When the (11-20) surface plane of BiFrZn [P-6m2, #187] (t_film = 4.7 Å) is calculated with PBEsol, the ionization potential (IP) is 3.25 eV.